Computed values

Compound & Space group & Case & Functional & Remark & Result \\
\hline
Sn4MgZnO6 & Pm & - & r2SCAN & - & strong-absorption onset (α = 10 μm⁻¹) 2.000 eV; R at 589 nm 25.34 %; index of refraction at 589 nm 2.886; extinction coefficient k at 589 nm 0.600; index of refraction at 193 nm 1.702; extinction coefficient k at 193 nm 1.011 \\
Zn2SnTe4 & Fmm2 & - & PET-OMAD-S (machine-learned potential) & doubtful: the cell isn't fully relaxed & cell volume per atom 30.8 Å³/atom \\
LiPrO2 & P2_1/c & - & PBEsol & - & magnetic moment per atom 0.50 μB per atom \\
Ta4AlGe & I422 & neutral Ta antisite on the Ge site, 24-atom supercell, referenced to the pure elements & HSE06 & doubtful: it includes the strain energy of another functional's geometry & ΔE_f 3.79 eV \\
Sn2Se3 & R-3m & neutral Sn interstitial, 35-atom cell, Sn-rich & GAM & doubtful: it includes the strain energy of another functional's geometry & ΔE_f 1.95 eV \\
Sc4InGaN2 & P-6m2 & neutral In vacancy, 32-atom supercell & PBEsol & - & density of states within about 0.4 eV of the Fermi energy 0.568 states/eV per atom \\
CoNi2Al2 & - & (10-11) film, about 9 Å thick (on the ordered crystal's own axes), with Cu for the outermost Al & PBEsol & - & density of states within about 0.2 eV of the Fermi energy 1.004 states/eV per atom; spin polarisation in the vicinity of the Fermi level -25.83 %; largest atomic spin magnetic moment 0.892 Bohr magnetons \\
Cs2HgSnTe4 & I-42m & - & PET-OMat-S (machine-learned potential) & - & VRH shear modulus G 5.17 GPa; VRH Young's modulus 13.67 GPa; elastic stiffness coefficient c11 19.62 GPa; elastic stiffness coefficient c12 8.83 GPa; elastic stiffness coefficient c13 5.74 GPa; elastic stiffness coefficient c33 38.35 GPa \\
NaLa2FeO6 & R-3 & Mn substituting for Fe, 1 in 4 & mBEEF & doubtful: it includes the strain energy of another functional's geometry & substitution energy E_sub -0.84 eV \\
LaPdGaAl2 & - & (100) thin film, ~9 Å slab cut parallel to {100} of the tetragonal parent structure, with In occupying the outermost Al sites & HSE06 & - & density of states within about 0.2 eV of the Fermi energy 0.623 states/eV per atom \\
ytterbium oxybromide (YbOBr) & P4/nmm & two-dimensional crystal, 2-layer & HSE06+D3(BJ) & 4f levels left out & theoretical E_g (direct) 5.744 eV \\
Hf2TaGe2 & P4/mbm & (100) surface, 10.3 Å film & PBEsol & - & work function 4.09 eV \\